amorphous Si3N4 with 4.3 NH2 and 4.3 NH per nm², reaction N-H* + MoCl5 → N-MoCl4* + HCl at a full inhibitor layer of butylamine (bound by BuNH2 → C4H11N*; 1.7 per nm²), 1.16 nm² cell; HSE06-D3(BJ)//r2SCAN+rVV10 (remark: not checked against measurements; an unconfirmed saddle; its edge-sharing tetrahedra may be unusually reactive; its electronic state is in doubt; one patch of a glass that a learned potential made; the slab has a lower form); activation barrier (from the adsorbed state): 0.85 eV
CO on O/Ru(10-15) at an O precoverage of 14.8 atoms/nm², surface cell area 1.35 nm²; optB88-vdW//rev-vdW-DF2 (remark: the same calculation in rev-vdW-DF2 missed its lab check on clean surfaces; the search may have missed a lower arrangement of the layer); adsorption energy (negative if bound): -1.20 eV; change in adsorption energy from the clean surface (positive if weaker): 0.83 eV
amorphous oxide with a metal composition of In:Ga:Zn = 2:1:2, In atom (bonded to 5 O; 3.79 Å from the defect) at interstitial H (charge +1; as a hydroxyl; nearest metals In at 2.5 Å, Ga at 2.7 Å, In at 2.7 Å, In at 2.9 Å and Ga at 2.9 Å); r2SCAN (remark: such values missed their lab check, which had only other elements; a learned potential made the glass); quadrupole coupling C_Q of ¹¹⁵In: -157 MHz; field-gradient asymmetry η: 0.68
InGaZnO₄ with an amorphous structure, In atom (bonded to 4 O and 1 H; to 5 O without the defect; 2.00 Å from the defect) at an O vacancy holding one H (charge +1; as H on metal; the missing O was bonded to 3 In and 1 Zn; nearest metals Zn at 1.8 Å, In at 2.1 Å, In at 2.4 Å, In at 2.5 Å and Ga at 3.6 Å); r2SCAN (remark: such values missed their lab check, which had only other elements; a learned potential made the glass; the sign means little, as η is near 1); quadrupole coupling C_Q of ¹¹⁵In: -250 MHz; field-gradient asymmetry η: 0.96